{"compound": "orthorhombic TaWS₄", "space_group": "Pmma", "method": "HSE06+D3(BJ)", "density of electronic states g(E) within roughly 0.4 eV on either side of the Fermi level [states/eV per atom]": 0.295, "G_Hill [GPa]": 48.78, "VRH-averaged elastic modulus E [GPa]": 120.1, "highest phonon frequency at q = 0 for the cell used in the calculation [1/cm]": 430.9, "Poisson's ratio (Voigt–Reuss–Hill average)": 0.231}
{"compound": "monoclinic Ca₂Nb₃O₈", "space_group": "C2/m", "method": "r2SCAN-L", "remark": "doubtful: a missing or small moment may come from starting with too little spin, or none", "density of electronic states g(E) within roughly 0.4 eV on either side of the Fermi level [states/eV per atom]": 0.298}
{"compound": "orthorhombic Ni₃Ag₃Al₂", "space_group": "Pmm2", "method": "N12", "density of electronic states g(E) within roughly 0.4 eV on either side of the Fermi level [states/eV per atom]": 0.554}
{"compound": "orthorhombic Mg₂Rh₃Si", "space_group": "Cmmm", "system": "neutral Mg-site vacancy (V_Mg) (next to 6 Mg and 8 Rh), cell size N_atoms = 36", "method": "r2SCAN+SOC", "density of electronic states g(E) within roughly 0.4 eV on either side of the Fermi level [states/eV per atom]": 0.291}
{"compound": "cubic TaMn₄Ru", "space_group": "F4̄3m", "system": "Cu substituting for Ru (Cu_Ru), 1 of 4 replaced", "method": "TPSS", "remark": "doubtful: the average over energy may be far from the value at the Fermi level itself, and can even change the other way", "density of electronic states g(E) within roughly 0.4 eV on either side of the Fermi level [states/eV per atom]": 1.267}
{"compound": "tetragonal SrAu₂ZnSn", "space_group": "I4̄m2", "system": "Al substituting for Zn (Al_Zn), 1 of 5 replaced", "method": "r2SCAN+rVV10", "density of electronic states g(E) within roughly 0.4 eV on either side of the Fermi level [states/eV per atom]": 0.423}
{"compound": "tetragonal Au₃Ag₁₂Cu", "space_group": "P4/mmm", "system": "Ni substituting for Au (Ni_Au) (site 1 of 2), 1 of 6 replaced", "method": "optPBE-vdW", "density of electronic states g(E) within roughly 0.4 eV on either side of the Fermi level [states/eV per atom]": 0.338}
{"compound": "tetragonal Ti₃WCu₂", "space_group": "P4/mmm", "system": "Pd substituting for Cu (Pd_Cu), 25% Pd doping", "method": "r2SCAN+SOC", "density of electronic states g(E) within roughly 0.4 eV on either side of the Fermi level [states/eV per atom]": 1.035}
{"compound": "tetragonal Co₄Pt₅Cu", "space_group": "P4/mmm", "system": "Fe substituting for Co (Fe_Co) (site 2 of 2), 25% Fe doping", "method": "HSE", "remark": "doubtful: the cell isn't fully relaxed", "density of electronic states g(E) within roughly 0.4 eV on either side of the Fermi level [states/eV per atom]": 0.305, "spin polarisation of the electronic states near the Fermi level [%]": -30.86, "net magnetic moment of the simulation cell (spin only) [Bohr magnetons]": 12.08, "maximum local spin moment [Bohr magnetons]": 3.691}
{"compound": "Zr2Ta2AlC3", "space_group": "P3m1", "system": "neutral Ta-on-Zr antisite (site 2 of 4), 48-atom cell", "method": "OFR2", "density of electronic states g(E) within roughly 0.4 eV on either side of the Fermi level [states/eV per atom]": 0.319}
{"compound": "rhombohedral As₃Se₂", "space_group": "R3̄m", "system": "Pb substituting for As (Pb_As) (3-fold site), 1 of 21 replaced", "method": "r2SCAN+rVV10", "density of electronic states g(E) within roughly 0.4 eV on either side of the Fermi level [states/eV per atom]": 0.292}
{"compound": "NbMo₄SSe₉", "system": "neutral Se-site vacancy (V_Se) (site 2 of 5) in a sheet, cell size N_atoms = 30", "method": "GFN1-xTB (tight binding)", "density of electronic states g(E) within roughly 0.4 eV on either side of the Fermi level [states/eV per atom]": 0.502}